Computed values

formula, space group, system, method, result, expt.
rutile stannic oxide, -, +3.6% strain applied along the [001] axis, PBEsol on HSE06 bands with spin–orbit coupling, "one-third of the trace of the electron mobility tensor at room temperature 414.9 cm2/V·s; μ_n (∥ stress, 300 K) 522.5 cm2/V·s; mean transverse electron mobility (⊥ to the loading axis, 300 K) 361.1 cm2/V·s", unstrained SnO2 (P42/mnm): electron mobility 260 cm²/(V s)
rubidium ozonide, P21, -, r²SCAN+rVV10, "near-Fermi-level density of states (DOS, window half-width ≈ 0.2 eV) 0.804 states/eV per atom", -